Calculated properties

cubic calcium titanium oxide in Pm-3m, #221 by GW (G₀W₀@LDA) => theoretical band gap Eg 3.43 eV; vs expt.: CaTiO3 (Pnma): band gap = 3.5 eV (powder)